formula & space group & system & theory & electron affinity [eV] & observed \\
\hline
A-type Y2O3 (11-20) surface & P-3m1 & 9.2 Å thin film & r2SCAN+D3(BJ)-ATM & 1.2 & Y2O3 (Ia-3): electron affinity 1.84 eV \\